Crystal  Space group  Case  Functional  Result
WHfSeTe3  Pm, #6  -  optB86b-vdW  average DOS within approximately ±0.2 eV of the Fermi level 0.581 states/eV per atom
Ni4CoY2Si3  P-4m2, #115  -2% uniaxial strain along [100]  r2SCAN meta-GGA  average DOS within approximately ±0.2 eV of the Fermi level 0.627 states/eV per atom; spin polarization near the Fermi level -11.07 %; maximum spin magnetic moment on a single atom 1.913 μB; E_strained − E_unstrained 3.570 meV atom⁻¹; σ (uniaxial, tension positive) -3.556 GPa
NiCuSn  I4mm  at 8 GPa  HSE06 hybrid DFT  average DOS within approximately ±0.2 eV of the Fermi level 0.285 states/eV per atom; average electron speed at the Fermi level 9.662 10⁵ m/s
Zr3AlN  Cmcm  +0.8% biaxial strain in the (010) plane  GGA-PBEsol  average DOS within approximately ±0.2 eV of the Fermi level 0.616 states/eV per atom; E_strained − E_unstrained 1.695 meV atom⁻¹; average in-plane stress (σxx + σyy)/2 (tensile > 0) 2.121 GPa